First-principles data

At the DFT-LDA level, the Pd-In-Sn compound Pd9In2Sn in P-3m1 (remark: doubtful: it includes the strain energy of another functional's geometry) shows an excess enthalpy over a mechanical mixture of Pm-3m Pd3Sn and Pm-3m Pd3In of 1.182 meV/atom.